Relaxed structures from a DFT study of the reaction Y-O-H* + AlMe3 → Y-O-AlMe2* + CH4 (next cycle's ligand exchange; following O-H* + YCp3 → O-Y(C5H5)2* + CpH and then O-Y(C5H5)2* + H2O → O-Y(C5H5)(OH)* + CpH and then O-Y(C5H5)(OH)* + H2O → O-Y(OH)2* + CpH; the grafted Y is bonded to three O and one OH of the surface) on α-cristobalite SiO2(101) with 4.9 single silanols per nm²

They can include metastable forms, forms that only their symmetry keeps from distorting, and reference structures, such as a clean host or a free molecule. Many lattices were held, and may come from another functional. Learned potentials proposed many of the starting structures, and made any amorphous part.

A slab (1 Al, 2 C, 22 H, 66 O, 32 Si and 1 Y atoms), relaxed in r2SCAN+rVV10 with the first 40 atoms held:
124
Lattice="12.8567 0 0 -2.0524 12.6918 0 0 0 27.5" pbc="T T F"
H 7.08 2.814 6
H 3.353 5.987 6
H -0.375 9.16 6
H 8.755 12.333 6
H 1.73 0.184 6.474
H 10.859 3.357 6.474
H 7.132 6.53 6.474
H 3.405 9.703 6.474
O 5.86 1.102 7.332
O 2.133 4.275 7.332
O 11.262 7.448 7.332
O 7.535 10.621 7.332
Si 6.589 2.542 7.355
Si 2.862 5.715 7.355
Si -0.866 8.888 7.355
Si 8.264 12.061 7.355
Si 2.254 0.294 7.843
O 9.266 0.518 7.774
Si 11.383 3.467 7.843
O 5.539 3.691 7.774
Si 7.656 6.64 7.843
O 1.812 6.864 7.774
Si 3.929 9.813 7.843
O 10.942 10.037 7.774
O 0 2.816 7.898
O 9.129 5.989 7.898
O 5.402 9.162 7.898
O 1.675 12.335 7.898
Si 5.232 0.017 8.345
O 2.383 1.84 8.29
Si 1.505 3.19 8.345
O 11.512 5.013 8.29
Si 10.634 6.363 8.345
O 7.785 8.186 8.29
Si 6.907 9.536 8.345
O 4.058 11.358 8.29
O 7.806 2.577 8.414
O 4.078 5.75 8.414
O 0.351 8.923 8.414
O 9.48 12.096 8.414
Si 9.105 1.723 8.84
Si 5.375 4.893 8.849
O 10.41 2.675 8.869
O 6.683 5.844 8.866
Si 1.653 8.064 8.857
O 2.956 9.019 8.866
Si 10.777 11.239 8.854
O -0.775 12.192 8.869
O 5.279 0.646 9.829
O 1.551 3.807 9.831
O 10.673 6.963 9.844
O 6.905 10.192 9.827
O 8.902 1.135 10.329
O 5.158 4.314 10.336
O 1.474 7.482 10.354
O 10.537 10.691 10.356
O 5.599 8.431 11.243
O 1.799 11.652 11.237
Si 4.611 0.384 11.275
O 0.158 2.153 11.334
Si 0.959 3.57 11.306
Si 10.064 6.719 11.313
Si 6.314 9.877 11.293
O 9.288 5.303 11.359
O 3.621 1.603 11.625
O -0.076 4.769 11.627
O 9.037 7.916 11.647
O 5.238 11.005 11.748
Si 9.455 1.307 11.833
Si 5.705 4.469 11.85
Si 2.003 7.689 11.877
O -0.281 10.169 11.944
Si -1.744 10.819 11.865
O 10.926 0.665 11.986
O 7.18 3.803 11.956
O 3.48 7.059 12.062
O 9.572 2.852 12.286
O 5.868 6.025 12.268
O 2.106 9.245 12.269
O -1.622 12.372 12.34
O 5.802 0.379 12.394
Si 12.445 1.053 12.364
O 2.12 3.59 12.414
Si 8.683 4.203 12.373
O 11.237 6.746 12.428
Si 5.023 7.4 12.365
O 7.514 9.94 12.375
Si 1.231 10.613 12.371
O 8.438 0.499 12.791
Si 3.426 2.699 12.831
O 4.706 3.704 12.843
Si -0.282 5.892 12.774
Si 8.81 9.061 12.77
Si 5.086 12.255 12.753
O 0.986 6.883 12.85
O 10.098 10.035 12.861
O 5.179 8.087 13.833
O 1.318 11.272 13.807
O 12.572 1.627 13.906
O 8.786 4.836 13.879
H -0.313 2.586 14.033
O 3.221 1.982 14.222
O -0.504 5.115 14.195
H 6.078 8.144 14.186
O 8.448 8.367 14.201
H 8.771 7.47 14.343
O 4.942 11.713 14.324
H 6.832 2.284 14.422
H 4.525 10.846 14.436
H 8.391 4.268 14.559
H 11.486 5.237 14.595
H 8.443 1.996 15.131
Y 3.35 0.142 15.22
H 0.535 0.806 15.168
C 7.364 1.966 15.327
O 1.052 0.301 15.848
Al 6.788 0.182 15.995
H 7.136 2.703 16.111
O 5.093 0.007 16.226
H -1.637 12.454 16.327
H 6.957 11.838 16.814
C 5.938 11.918 17.211
H 5.595 10.898 17.419
H 6.018 12.418 18.183
